Calculated properties

compound  space group  case  theory  remark  result
TiRuTe  F-43m  (331) surface  r2SCAN+rVV10  may be polar  surface energy 1.84 J/m2
triclinic TcReTl₂S₄  P1  -  an optimally tuned hybrid with spin-orbit coupling  -  computed band gap 1.40 eV